Computed values

- bare GaN(10-10), band of the antisymmetric N-C stretch of CH3 bonded to N (mixed with the rock of CH3 bonded to N; the lower in wavenumber of 2 such; 3 modes per cell) at the reacting site after the step Hf(NMe2)4 → Hf(NMe2)3* + NMe2*, 1.0 nm² cell: rev-vdW-DF2 (remark: not checked against measurements; the product may have lower forms) IR band intensity per simulation cell (electric field along the surface normal) 0.1 km/mol
- alpha-cristobalite SiO2 (101) surface carrying 4.9 × 10¹⁴ single silanols/cm², band of the O-H stretch of OH bonded to Si (one mode per cell) at the reacting site after the step O-H* + SiMe3Cl → O-SiMe2Cl* + CH4, slab model with a cell area of 1.6 nm²: rev-vdW-DF2 (remark: not checked against measurements; the product may have lower forms) IR band intensity per simulation cell (electric field along the surface normal) 11 km/mol